Simulation summary

We ran r2SCAN+rVV10//rev-vdW-DF2 on the reaction Ru(dmpd)* → Ru* + dmpd* on Ru(10-15) (dmpd: 2,4-dimethylpentadienyl) (remark: the same calculation in rev-vdW-DF2 missed its lab check; an earlier saddle may be higher) and found that its activation barrier relative to the adsorbed reactant is 0.26 eV.
We ran optB88-vdW//rev-vdW-DF2 on AlH(N(CH3)3)* dissociation to Al(N(CH3)3)* and H* on the Mo(110) surface (remark: the same calculation in rev-vdW-DF2 missed its lab check) and found that its activation barrier relative to the adsorbed reactant is 0.05 eV.